| Compound | Space group | Case | observed | Theory | Remark | Result |
|---|---|---|---|---|---|---|
| orthorhombic SrBa3(0 0 1) surface | #63 | 10.3 Å film | - | HSE06 | - | work function 2.4 eV |
| rhombohedral Zn2Hg3Te5 | #160 | - | - | SevenNet-0+D3(BJ) (machine-learned potential) | - | energy of formation -0.2 eV per atom |
| cubic InPdPtZr(1 1 0) surface | #216 | 6.9 Å film | - | HSE06 | doubtful: it includes the strain energy of another functional's geometry | surface energy 1.4 J/m² |
| WPt | Amm2 | - | - | r²SCAN | - | lattice constant a 4.489 Å; lattice constant b 8.467 Å; lattice constant c 4.846 Å |
| rhombohedral CaSrNF(11-20) surface | #160 | 10.8 Å film | - | optB86b-vdW | - | ionization potential 2.9 eV |
| tetragonal Hg2CdS3(1 0 0) surface | #119 | 6.2 Å film | - | GW (G0W0 from r2SCAN) | - | calculated band gap 2.6 eV |
| orthorhombic AlAuCa | #62 | point defect Au_{Ca}^{×}, 24-atom cell | - | rev-vdW-DF2 | - | density of states within about 0.4 eV of the Fermi level 0.418 states/eV per atom |
| monoclinic Ga4B2N4AsP | #8 | - | - | HSE06 | - | volume 12 Å³ per atom |
| orthorhombic InAgS2(1 0 0) surface | #31 | 6.2 Å film | bulk InAgS2 (chalcopyrite, I-42d): band gap 1.9 eV (298 K, low-temperature form) | PBEsol | - | calculated smallest direct gap 1.208 eV |
| rhombohedral In4Ni2Mg | #166 | - | - | HSE06 | - | density of states within about 0.2 eV of the Fermi level 0.383 states/eV per atom |
| tetragonal ZnNiFe2N | #123 | point defect Ni_{Zn}^{×}, 30-atom cell, from the pure elements | - | r²SCAN | - | defect formation energy 0.4 eV |
| rhombohedral Ni2Se3 | #167 | - | - | HSE06 | - | density of states within about 0.4 eV of the Fermi level 0.433 states/eV per atom |
| CsVO3 | Pbcm | (010) surface, 6.1 Å film | bulk CsVO3 (Pbcm): optical gap 3.4 eV (approximate absorption edge) | HSE06 | - | calculated band gap 4.7 eV |
| Sc3Rh4Zn | R-3m | Hf substituting for Sc (14-fold site), 1 in 12 | - | LDA | doubtful: it includes the strain energy of another functional's geometry | substitution energy -0.2 eV |
| monoclinic MoYN3(0 1 0) surface | #11 | 7.3 Å film | - | PBEsol | - | calculated band gap 1.2 eV |
| orthorhombic Ca3SrSi2 | #26 | - | - | PBEsol | - | energy of formation -0.5 eV per atom |
| orthorhombic RuMn5Nb6(0 0 1) surface | #71 | 19.4 Å film | - | r²SCAN | - | surface energy 2.9 J/m² |
| tetragonal Pu2SeS | #123 | - | - | MACE-MPA-0 (machine-learned potential) | - | volume 24 Å³ per atom |
| MnSnSe4 | C2/m | neutral Se vacancy (next to 2 Mn and 1 Sn), 36-atom cell, from the pure elements | - | r²SCAN | doubtful: it includes the strain energy of another functional's geometry | defect formation energy 0.7 eV |
| PtCu3Al | R3m | neutral Cu vacancy (next to 3 Al and 9 Cu), 35-atom cell | - | r2SCAN-L | - | density of states within about 0.4 eV of the Fermi level 0.403 states/eV per atom |
| tetragonal CrSi(1 0 1) surface | #129 | 10.3 Å film | - | r²SCAN | - | mean distance to the nearest neighbour 2.414 Å; distance between the film's outermost nuclei 9.677 Å; shortest distance between two atoms 2.368 Å |
| monoclinic AlGaB2P4(0 1 0) surface | #8 | 8.7 Å film | - | optB88-vdW | - | electron affinity 4.8 eV |
| monoclinic Al4Cu4WTa3 | #8 | point defect Zr_{Ta} (next to 5 Al, 7 Cu, 3 Ta and 1 W), 16.7% Zr | - | r²SCAN | doubtful: the average over energy may be far from the value at the Fermi level itself, and can even change the other way | density of states within about 0.4 eV of the Fermi level 0.476 states/eV per atom |
| chalcopyrite AlAgS2 | #122 | point defect Pb_{Ag}, 1 in 8 | - | HSE06 | doubtful: it includes the strain energy of another functional's geometry | substitution energy 2.3 eV |
| tetragonal Au2CoSc3 | #123 | point defect Sc_{Co}^{×}, 24-atom cell | - | HISS | - | density of states within about 0.4 eV of the Fermi level 0.424 states/eV per atom; spin polarisation near the Fermi level -1.41 %; net spin moment of the cell 1.716 μB; largest spin moment on one atom 1.725 μB |
| tetragonal Al4CoY2Ge2(1 0 1) surface | #139 | 8.0 Å film | - | r²SCAN | - | surface energy 1.6 J/m² |
| tetragonal Ir2TaTi | #123 | - | - | HSE06 | - | density of states within about 0.4 eV of the Fermi level 0.249 states/eV per atom |
| orthorhombic V2MgO4 | #74 | point defect Sb_{Mg}, 1 in 4 | - | BEEF-vdW | - | density of states within about 0.4 eV of the Fermi level 0.385 states/eV per atom; spin polarisation near the Fermi level 98.48 %; net spin moment of the cell 17 μB; largest spin moment on one atom 2.136 μB |
| trigonal MoNbZrN3 | #164 | - | - | SG4 | - | density of states within about 0.4 eV of the Fermi level 0.408 states/eV per atom |
| CoGa2Al6 | Immm | - | - | PBEsol | without LO-TO splitting | top optical phonon 346 cm⁻¹ |
| hexagonal CoKCl3(10-10) surface | #194 | 5.9 Å film | - | SCAN+rVV10 | doubtful: it includes the strain energy of another functional's geometry | surface energy 0.1 J/m² |
| cubic CaF2 | #225 | - | band gap 12.0 eV (fluorite) | r2SCANh | - | calculated widest gap near the Fermi level 9.051 eV; calculated gap between filled and empty levels 9.051 eV |